DFT results

| formula | space group | system | theory | remark | result |
|---|---|---|---|---|---|
| wurtzite AlN | P6₃mc | As-on-N substitution (AsN), charge +2, spin 1, about Cs symmetry, nucleus: Al with 4 N at 1.85 to 2.15 Å, 1 As at 2.49 Å and 3 Al at 2.62 Å, 2.49 Å from the atom with the most spin | HSE06 | the isotropic part lacks core polarization | ²⁷Al isotropic hyperfine coupling constant -21.1 MHz; ²⁷Al anisotropic hyperfine constant b (A∥ = a + 2b) 2.23 MHz |
| an isolated pair of neutral He and Tl atoms | - | lowest electronic state found, the interaction energy over the bare nuclei's repulsion | scalar-relativistic r2SCAN | not checked against measurements | screening function at r = 0.35 Å 0.113; screening function at r = 0.4 Å 0.0911; screening function at r = 0.45 Å 0.0742; screening function at r = 0.5 Å 0.0608 |
| Rh2Si | Pnma | interstitial Si | RPBE + transition-state theory with r2SCAN vibrations | the same calculation in r2SCAN missed its lab check on diffusion in compounds | base-10 logarithm of the b-axis defect diffusivity in cm²/s at 300 °C -6.5 |
| monoclinic HfO₂ | P2₁/c | Cr-on-Hf substitution (CrHf), net spin 2 μB at charge 0 and 3 μB at charge -1 | HSE06 | the host also self-traps holes; such barriers missed their lab check, and real ones can be far lower | E_b,p (classical, CC diagram, q = -1 before capture) 0.07 eV; hole capture barrier from Marcus theory (initial charge state -1) 0.03 eV |
| amorphous organosilicate dielectric (SiCOH) with a CH₂ bridge fraction of 0.25 (model composition Si₃₂C₁₆O₄₈H₃₂) | - | reaction Si-O + HCl → Si-Cl + H-O of one molecule with one Si-O bond, at one 1.62 Å bond picked as typical, with the attacked Si bonded to 3 O and 1 C, and the leaving O to 2 Si at an angle of 142° to the bond | PBE0-D3(BJ) on r2SCAN+rVV10 geometries | barely checked against measurements; the glass is a bond-switching model; probably about 0.2 eV too low, to judge by coupled cluster on molecules; the highest of 2 saddles; the attacked bond doesn't fully break; a higher saddle may lie on the way | reaction barrier measured from the free molecule and the empty glass 1.94 eV; activation barrier ΔE‡ referenced to the molecule's most stable precursor state at the bond 2.19 eV |
| (110) surface of germanium with every outermost atom terminated by a single hydrogen atom | - | etch step (*Ge)(*GeH)2GeH + H(g) → (*GeH)2GeH2 + *Ge• (H• breaking the Ge-Ge back bond), 1.36 nm² cell | HSE06-D3(BJ)//r2SCAN+rVV10 | not checked against measurements | product energy minus the sum of the isolated reactant energies -0.92 eV |
| Pt(111) slab with a single Mg-for-Pt substitution at 2.3 Å depth | - | - | BEEF-vdW on rescaled rev-vdW-DF2 geometries | the same calculation in rev-vdW-DF2 missed its lab check on pure metals | substitution energy of Mg for Pt relative to bulk Mg and bulk Pt -2.68 eV; seg. energy (ref. like site at depth 4.6 Å, negative favors this site) -0.22 eV |
| gas-phase oxidative addition Rh(C2H4)Cp + CH3CH2I → Rh(C2H4)(C2H5)CpI | - | - | ωB97X-D3(BJ) | - | ΔS_rxn at 298 K and 1 bar -184.1 J/(mol K); vibrational zero-point term in Δ_rH 9.2 kJ mol⁻¹ |
| TiN (100), bare | - | reaction Ru(dmbd)(CO)3 → Ru(CO)3* + dmbd* (Ru(dmbd)(CO)3 = tricarbonyl(2,3-dimethylbutadiene)ruthenium) at a full inhibitor layer of acetylacetone (enol) (bound by Hacac → C5H7O2* + ½ H2; 3.4 per nm²), less one molecule per cell,, 1.78 nm² cell | rev-vdW-DF2//r2SCAN+rVV10 | not checked against measurements; from a constrained structure, not a true saddle | E_TS − E(separated reactants) 2.61 eV; change in transition-state energy on inhibition, inhibited minus uninhibited, most favourable site on each surface 3.11 eV |
| RhSi | Pnma | Si vacancy | RPBE + dilute-defect thermodynamics with r2SCAN vibrations | the same calculation in r2SCAN missed its lab check on diffusion in compounds | base-10 logarithm of the equilibrium number of defects per lattice site at 400 °C in the stoichiometric compound -14.1; log₁₀ of the thermal-equilibrium defect concentration per lattice site at 400 °C for an 0.2 at.% Rh excess -5.1; log₁₀ of the thermal-equilibrium defect concentration per lattice site at 400 °C for an 0.2 at.% Si excess -21.8 |
| 4H-SiC | P63mc | O on C's site next to interstitial F, 4H polytype, charge 0, spin 1/2, on the quasi-cubic site of C, about Cs symmetry, nucleus: C with 4 Si at 1.84 to 1.89 Å, 1.84 Å from the atom with the most spin, mean of 2 alike | DD-PBE0 on HSE06 geometries | - | ¹³C isotropic hyperfine parameter a_iso 22.7 MHz; dipolar ¹³C hyperfine coupling constant T (A∥ = a_iso + 2T) 0.87 MHz; Voronoi atomic spin population ρ 0.022 electrons |
| α-cristobalite SiO₂(101) surface with a single-silanol density of 4.9 nm⁻² | - | reaction O-SiH2(NHtBu)* + H → O-SiH2* + tBuNH2 (ligand's removal by a hydrogen atom; following O-H* + SiH2(NHtBu)2 → O-SiH2(NHtBu)* + tBuNH2; the grafted Si is bonded to one O of the surface), 1.63 nm² cell | rev-vdW-DF2//r2SCAN+rVV10 | not checked against measurements; the saddle covers only part of the step | E_a (relative to the adsorbed state) 0.23 eV; saddle-point energy relative to the separated reactants 0.16 eV; reverse activation energy from the adsorbed products 0.12 eV; overall activation energy, largest rise from any state to a later one, with desorption included 0.43 eV |
| 2×1 reconstruction of the clean Si(001) surface | - | reaction B2H6(g) → BH3* + BH3* (dissociative adsorption; the two halves go to opposite ends of two neighbouring dimers) at whichever two nearby dimer atoms give the lowest path (bare Si and bare Si), 2.36 nm² cell | r2SCAN+rVV10 | not checked against measurements | E_ads of the unreacted molecule (negative = bound) -0.41 eV; reaction energy with the separated reactants as the zero of energy, to the product -1.22 eV; reaction energy for the lowest-energy site found, from separated reactants to product -1.39 eV |
| gaseous MnMe(CO)⁺ | - | sextet, cation of: carbonyl(methyl)manganese | ωB97X-D3(BJ) | - | zero-point vibrational energy 1.129 eV; min. harmonic vib. freq. 27 cm-1; largest harmonic wavenumber 3137 cm-1 |
| CH₃C on Rh(211) | - | 1.07 nm² cell | rev-vdW-DF2 | - | adlayer formation energy per adsorbate at 9.4/nm², with gaseous CH₄ and H₂ as reference states 1.45 eV; adlayer formation energy per adsorbate at 11.2/nm², with gaseous CH₄ and H₂ as reference states 1.79 eV |
| gaseous C6H5NHCH3 | - | - | ωB97X-D3(BJ) | - | dipole moment 1.68 D |
| Br loss from SiHBr₃* to give SiHBr₂* and Br* on Si-terminated C49-TiSi₂(021) (a axis shortest, b axis longest) | - | - | rev-vdW-DF2 | not checked against measurements | ΔE of reaction with adsorbates at infinite separation -1.45 eV |
| Ce-doped tetragonal HfO₂ (P42/nmc) with 3.12% of the cation sites substituted | - | stress-free, one quasi-random Hf31CeO64 cell | PBEsol | the same calculation in r2SCAN+rVV10 missed its lab check | energy relative to the polar orthorhombic Pca2_1 phase 67.3 meV per formula unit |
| gaseous CuCl(NCMe) | - | name: (acetonitrile)chlorocopper | PBE0-D3(BJ)//ωB97X-D3(BJ) | not checked against measurements; the double hybrid and the other functionals disagree | vertical IE 8.65 eV; adiabatic IE 8.59 eV |
| monoclinic (P21/c) Hf0.5Zr0.5O2 with La on 6.25% of the cation sites, Al on 6.25% of the cation sites and compensating vacancies on 3.12% of the O sites | - | stress-free, one quasi-random Hf14Zr14La2Al2O62 cell | r2SCAN+rVV10 | - | effective coordination of Al atoms 4.6; average bond length of Al 1.894 Å; effective coordination of O atoms 3.2; average bond length of O 2.118 Å |
| clean Ir(111) | - | N atom (bonded to 2 C and Hf, and to Ir of the surface; one of 3 alike) of intact adsorbed HfCp(NMe2)3, coverage 0.98 per nm² | r2SCAN ΔSCF on r2SCAN+rVV10 geometries | not checked against measurements | ΔBE(N 1s) vs. N bonded to 2 C and Hf in HfCp(NMe2)3(g) (adsorbate-free surface work function added) 1.45 eV; initial-state part of the N 1s shift (relative to N bonded to 2 C and Hf in gaseous HfCp(NMe2)3, after adding the adsorbate-free surface's work function) 3.81 eV; final-state (screening) part of the N 1s shift (relative to N bonded to 2 C and Hf in gaseous HfCp(NMe2)3, after adding the adsorbate-free surface's work function) -2.36 eV |
| Ti₂N (titanium nitride) | P4₂/mnm | Ru-on-Ti substitution (RuTi) | r2SCAN | - | μ(Ru) 0.0 μ_B; trace of the relaxation volume tensor -2.1 Å3; minimum Ru-N distance 2.04 Å |
| bare α-Al2O3(0001) | - | C atom (in C5H5; bonded to H and 2 C, and to Al of the surface) of reacted ZrCp(NMe2)3 (split into C6H18N3Zr (on Al and O) and C5H5 (on Al)), coverage 0.73 per nm² | r2SCAN+rVV10 | other products may be lower | d_C-H 1.09 Å; internuclear distance of the carbon-carbon bond 1.45 Å; r(C_ads–Al_surf) 2.05 Å; Δz above the uppermost heavy atom of the adsorbate-free surface 2.6 Å |
| the reaction SiI2* → SiI* + I* on Si-terminated NbSi2(10-12) | - | - | r2SCAN+rVV10//rev-vdW-DF2 | the same calculation in rev-vdW-DF2 missed its lab check | transition-state energy relative to the gas-phase reactant -2.60 eV |
| gaseous GeHI | - | name: iodogermylene | PBE0-D3(BJ)//ωB97X-D3(BJ) | - | vertical IE 8.91 eV |
| orthorhombic Hf₀.₅Zr₀.₅O₂ capacitor with TiN(111) electrodes and an excess of 5.6 oxygen atoms per nm² | - | Hf atom (bonded to 5 O at 2.09 to 2.20 Å and 1 B at 2.36 Å; bonded to the added B; 2.7 Å into the orthorhombic Hf0.5Zr0.5O2 from the electrode's outer plane that the polarization points towards) at interstitial B (1.6 Å into the orthorhombic Hf0.5Zr0.5O2 from the electrode's outer plane that the polarization points towards) in a stack | LAK ΔSCF on r2SCAN geometries | atoms' shifts narrowly missed their lab check; one small model of the interface; the oxide has a head-to-head domain wall; includes a wider rearrangement of the stack; atoms move off their sites; without the defect, a final state screened by an electron from the metal, up to 1 eV under the poorly screened one; a final state screened by an electron from the metal, up to 1 eV under the poorly screened one; the frozen core made Hf's shifts 21% too large in test molecules | Hf 4f core-level shift relative to the same atom in the defect-free structure -1.09 eV |
| a-InGaZnO₄ obtained at a quenching rate of 270 K ps⁻¹ | - | O atom (bonded to 2 In and 1 Zn; to 3 In and 1 Zn without the defect; 2.74 Å from the defect) at an O vacancy (charge 0; the missing O was bonded to 2 In, 1 Ga and 1 Zn; nearest metals Ga at 1.5 Å, Zn at 2.2 Å, In at 2.3 Å, In at 2.8 Å and Ga at 3.3 Å) | r2SCAN | not checked against measurements; a learned potential made the glass; with the core hole its sign may differ | O 1s BE shift (initial state only) vs. mean O BE of the defect-free film -0.16 eV; change in the atom's initial-state O 1s binding energy on introducing the defect 0.12 eV |
| gaseous LuMe2⁻ | - | singlet, anion of: dimethyllutetium | ωB97X-D3(BJ) | - | zero-point vibrational energy 1.754 eV |
| c-BN | - | F-on-N substitution (FN), neutral | r2SCAN + T-matrix | not checked against measurements; rough, as a distortion around the defect is nearly unstable | ν_res for phonon scattering 5.0 THz |
| surface step CH₂C* + O* → CHC* + OH* on the (0001) face of cobalt | - | - | r2SCAN+rVV10//rev-vdW-DF2 | the same calculation in rev-vdW-DF2 missed its lab check | activation barrier with respect to the separately adsorbed reactants 1.20 eV |
| oxygen-deficient Nd-doped rutile TiO₂ (2 Ti-site Nd and 1 O vacancy in 8 f.u.) | - | lowest arrangement found, stress-free, space group P1, the ideal rutile cell's axes a ≤ b | PBEsol on r2SCAN+rVV10 geometries | this method missed its lab check; the rutile cell is partly reconstructed | clamped-ion permittivity ε_∞,a 4.95; ε^∞_bb 5.08; cc component of the high-frequency dielectric tensor ε_∞ 5.46 |
| F on O's site in amorphous In-Zn oxide (In:Zn = 1:5) | - | at an O site originally bonded to Zn at 1.90 Å, Zn at 1.91 Å, Zn at 1.92 Å, In at 2.30 Å, Fermi level at the conduction band minimum, against ½F2 and ½O2 | HSE06 | a learned potential made the glass; not checked against measurements; one site in one model; may include the glass's own relaxation; the ion has left its site, so it's more like an interstitial near a neutral vacancy | formation energy in charge state -1 0.32 eV |